PBEsol+DMFT at 600 K with U = 7.4 eV, paramagnetic predicts that tetragonal MnV$_2$O$_4$ (space group #88) (u: 7.4, double counting: following, kelvin: 600) has a paramagnetic DMFT band gap of 1.3 eV, a maximum single-axis long-lived local moment of the paramagnetic phase from DMFT of 4.8 μB and a largest equal-time local moment ⟨m_z²⟩^(1/2) from dynamical mean-field theory (DMFT) of 4.85 μB.
PBEsol+DMFT at 600 K, paramagnetic gives Ba2 O6 Ti1 V1 (space group #123) (double counting: following, kelvin: 600) a paramagnetic DMFT band gap of 0.0 eV, an effective mass enhancement from dynamical mean-field theory of 2.0, a coefficient of the T-linear electronic heat capacity per formula unit in DMFT of 22.2 mJ/(mol K²), a maximum single-axis long-lived local moment of the paramagnetic phase from DMFT of 0.7 μB and a largest equal-time local moment ⟨m_z²⟩^(1/2) from dynamical mean-field theory (DMFT) of 1.60 μB.
PBEsol+DMFT at 600 K with a fixed double counting, paramagnetic predicts that FePd2Te2 (space group Ibam) (double counting: fixed, kelvin: 600) has a paramagnetic DMFT band gap of 0.0 eV, a maximum single-axis long-lived local moment of the paramagnetic phase from DMFT of 2.2 μB and a largest equal-time local moment ⟨m_z²⟩^(1/2) from dynamical mean-field theory (DMFT) of 2.58 μB.
PBEsol+DMFT at 600 K with a fixed double counting, paramagnetic predicts that SrMn2Si2 (space group I4/mmm) (double counting: fixed, kelvin: 600) has a paramagnetic DMFT band gap of 0.0 eV, a maximum single-axis long-lived local moment of the paramagnetic phase from DMFT of 3.2 μB and a largest equal-time local moment ⟨m_z²⟩^(1/2) from dynamical mean-field theory (DMFT) of 3.42 μB.
PBEsol+DMFT at 600 K with a fixed double counting, paramagnetic gives ZrMn6Ga2Ge4 (space group P6/mmm) (double counting: fixed, kelvin: 600) a paramagnetic DMFT band gap of 0.0 eV, a maximum single-axis long-lived local moment of the paramagnetic phase from DMFT of 1.9 μB and a largest equal-time local moment ⟨m_z²⟩^(1/2) from dynamical mean-field theory (DMFT) of 2.65 μB.
PBEsol+DMFT at 600 K, paramagnetic gives O3 Ra1 Rh1 (space group #194) (double counting: following, kelvin: 600) a paramagnetic DMFT band gap of 0.0 eV, an effective mass enhancement from dynamical mean-field theory of 1.2, a coefficient of the T-linear electronic heat capacity per formula unit in DMFT of 13.0 mJ/(mol K²), a maximum single-axis long-lived local moment of the paramagnetic phase from DMFT of 0.2 μB and a largest equal-time local moment ⟨m_z²⟩^(1/2) from dynamical mean-field theory (DMFT) of 1.36 μB.
PBEsol+DMFT at 600 K with a fixed double counting, paramagnetic predicts that Lu6VSb2 (space group P-62m) (double counting: fixed, kelvin: 600) has a paramagnetic DMFT band gap of 0.0 eV, an effective mass enhancement from dynamical mean-field theory of 1.4, a coefficient of the T-linear electronic heat capacity per formula unit in DMFT of 45.5 mJ/(mol K²), a maximum single-axis long-lived local moment of the paramagnetic phase from DMFT of 1.1 μB and a largest equal-time local moment ⟨m_z²⟩^(1/2) from dynamical mean-field theory (DMFT) of 2.23 μB.
PBEsol+DMFT at 600 K, paramagnetic predicts that Mg2 Ni3 O6 Zn1 (space group #12) (double counting: following, kelvin: 600) has a paramagnetic DMFT band gap of 4.4 eV, a maximum single-axis long-lived local moment of the paramagnetic phase from DMFT of 1.9 μB and a largest equal-time local moment ⟨m_z²⟩^(1/2) from dynamical mean-field theory (DMFT) of 1.91 μB.
PBEsol+DMFT at 600 K with a fixed double counting, paramagnetic gives Co2 Fe1 Ni2 Th1 (space group #65) (double counting: fixed, kelvin: 600) a paramagnetic DMFT band gap of 0.0 eV, a maximum single-axis long-lived local moment of the paramagnetic phase from DMFT of 2.0 μB and a largest equal-time local moment ⟨m_z²⟩^(1/2) from dynamical mean-field theory (DMFT) of 2.45 μB.
PBEsol+DMFT at 600 K with a fixed double counting, paramagnetic predicts that Co7 Zn1 (space group #229) (double counting: fixed, kelvin: 600) has a paramagnetic DMFT band gap of 0.0 eV, an effective mass enhancement from dynamical mean-field theory of 3.5, a coefficient of the T-linear electronic heat capacity per formula unit in DMFT of 291.6 mJ/(mol K²), a maximum single-axis long-lived local moment of the paramagnetic phase from DMFT of 1.3 μB and a largest equal-time local moment ⟨m_z²⟩^(1/2) from dynamical mean-field theory (DMFT) of 1.75 μB.
PBEsol+DMFT at 600 K, paramagnetic gives Ca1 O6 Rh2 Y1 (space group #38) (double counting: following, kelvin: 600) a paramagnetic DMFT band gap of 0.0 eV, an effective mass enhancement from dynamical mean-field theory of 1.4, a coefficient of the T-linear electronic heat capacity per formula unit in DMFT of 16.7 mJ/(mol K²), a maximum single-axis long-lived local moment of the paramagnetic phase from DMFT of 0.3 μB and a largest equal-time local moment ⟨m_z²⟩^(1/2) from dynamical mean-field theory (DMFT) of 1.24 μB.
PBEsol+DMFT at 600 K, paramagnetic gives Ca4 Mn3 O7 (space group #146) (double counting: following, kelvin: 600) a paramagnetic DMFT band gap of 4.4 eV, a maximum single-axis long-lived local moment of the paramagnetic phase from DMFT of 4.9 μB and a largest equal-time local moment ⟨m_z²⟩^(1/2) from dynamical mean-field theory (DMFT) of 4.87 μB.
PBEsol+DMFT at 600 K, paramagnetic gives dimanganese nitride (space group #129) (double counting: following, kelvin: 600) a paramagnetic DMFT band gap of 0.0 eV, a maximum single-axis long-lived local moment of the paramagnetic phase from DMFT of 4.2 μB and a largest equal-time local moment ⟨m_z²⟩^(1/2) from dynamical mean-field theory (DMFT) of 4.27 μB.
PBEsol+DMFT at 600 K with a fixed double counting, paramagnetic gives Fe1 Mn1 (space group #123) (double counting: fixed, kelvin: 600) a paramagnetic DMFT band gap of 0.0 eV, a maximum single-axis long-lived local moment of the paramagnetic phase from DMFT of 3.0 μB and a largest equal-time local moment ⟨m_z²⟩^(1/2) from dynamical mean-field theory (DMFT) of 3.34 μB.
PBEsol+DMFT at 600 K with U = 4 eV, paramagnetic gives Ba2 Bi2 Ca1 Mn2 O2 (space group #139) (u: 4.0, double counting: following, kelvin: 600) a paramagnetic DMFT band gap of 0.7 eV, a maximum single-axis long-lived local moment of the paramagnetic phase from DMFT of 4.6 μB and a largest equal-time local moment ⟨m_z²⟩^(1/2) from dynamical mean-field theory (DMFT) of 4.68 μB.
PBEsol+DMFT at 600 K with a fixed double counting, paramagnetic predicts that YCo2Ge2 (space group I4/mmm) (double counting: fixed, kelvin: 600) has a paramagnetic DMFT band gap of 0.0 eV, an effective mass enhancement from dynamical mean-field theory of 1.5, a coefficient of the T-linear electronic heat capacity per formula unit in DMFT of 14.6 mJ/(mol K²), a maximum single-axis long-lived local moment of the paramagnetic phase from DMFT of 0.3 μB and a largest equal-time local moment ⟨m_z²⟩^(1/2) from dynamical mean-field theory (DMFT) of 1.42 μB.
PBEsol+DMFT at 600 K, paramagnetic gives La3 Mn1 N5 (space group #140) (double counting: following, kelvin: 600) a paramagnetic DMFT band gap of 0.0 eV, an effective mass enhancement from dynamical mean-field theory of 1.5, a coefficient of the T-linear electronic heat capacity per formula unit in DMFT of 24.0 mJ/(mol K²), a maximum single-axis long-lived local moment of the paramagnetic phase from DMFT of 0.7 μB and a largest equal-time local moment ⟨m_z²⟩^(1/2) from dynamical mean-field theory (DMFT) of 1.89 μB.
PBEsol+DMFT at 600 K with a fixed double counting, paramagnetic gives Co2IrPd2 (space group P63/mmc) (double counting: fixed, kelvin: 600) a paramagnetic DMFT band gap of 0.0 eV, an effective mass enhancement from dynamical mean-field theory of 2.3, a coefficient of the T-linear electronic heat capacity per formula unit in DMFT of 56.8 mJ/(mol K²), a maximum single-axis long-lived local moment of the paramagnetic phase from DMFT of 1.1 μB and a largest equal-time local moment ⟨m_z²⟩^(1/2) from dynamical mean-field theory (DMFT) of 1.77 μB.
PBEsol+DMFT at 600 K with a fixed double counting, paramagnetic predicts that Mn2 Os1 (space group #62) (double counting: fixed, kelvin: 600) has a paramagnetic DMFT band gap of 0.0 eV, a maximum single-axis long-lived local moment of the paramagnetic phase from DMFT of 2.1 μB and a largest equal-time local moment ⟨m_z²⟩^(1/2) from dynamical mean-field theory (DMFT) of 2.87 μB.
PBEsol+DMFT at 600 K with a fixed double counting, paramagnetic gives inverse Heusler Fe$_2$CoGa (double counting: fixed, kelvin: 600) a paramagnetic DMFT band gap of 0.0 eV, a maximum single-axis long-lived local moment of the paramagnetic phase from DMFT of 2.4 μB and a largest equal-time local moment ⟨m_z²⟩^(1/2) from dynamical mean-field theory (DMFT) of 2.69 μB.
PBEsol+DMFT at 600 K with a fixed double counting, paramagnetic gives B2 Co3 Sc1 (space group #191) (double counting: fixed, kelvin: 600) a paramagnetic DMFT band gap of 0.0 eV, an effective mass enhancement from dynamical mean-field theory of 1.3, a coefficient of the T-linear electronic heat capacity per formula unit in DMFT of 8.8 mJ/(mol K²), a maximum single-axis long-lived local moment of the paramagnetic phase from DMFT of 0.1 μB and a largest equal-time local moment ⟨m_z²⟩^(1/2) from dynamical mean-field theory (DMFT) of 1.41 μB.
PBEsol+DMFT at 600 K with a fixed double counting, paramagnetic gives B2 FeCo (double counting: fixed, kelvin: 600) a paramagnetic DMFT band gap of 0.0 eV, a maximum single-axis long-lived local moment of the paramagnetic phase from DMFT of 2.4 μB and a largest equal-time local moment ⟨m_z²⟩^(1/2) from dynamical mean-field theory (DMFT) of 2.67 μB. In experiments on FeCo (phase not stated), the band gap is 0 eV (metallic, no gap).
PBEsol+DMFT at 600 K, paramagnetic predicts that Be2 Fe1 O8 P2 (space group #147) (double counting: following, kelvin: 600) has a paramagnetic DMFT band gap of 4.8 eV, a maximum single-axis long-lived local moment of the paramagnetic phase from DMFT of 3.9 μB and a largest equal-time local moment ⟨m_z²⟩^(1/2) from dynamical mean-field theory (DMFT) of 3.91 μB.
PBEsol+DMFT at 300 K with a fixed double counting, paramagnetic gives Co8Ni3Cu3 (space group P4/mmm) (double counting: fixed, kelvin: 300) a paramagnetic DMFT band gap of 0.0 eV, an effective mass enhancement from dynamical mean-field theory of 2.6, a coefficient of the T-linear electronic heat capacity per formula unit in DMFT of 244.0 mJ/(mol K²), a maximum single-axis long-lived local moment of the paramagnetic phase from DMFT of 0.7 μB and a largest equal-time local moment ⟨m_z²⟩^(1/2) from dynamical mean-field theory (DMFT) of 1.64 μB.